Simulation summary

crystal & symmetry & theory & computed E$_{gap}$ [eV] \\
\hline
C$_{14}$H$_{11}$BrO$_{2}$S & P2$_{1}$, No. 4 & r2SCAN+rVV10 & 2.21 \\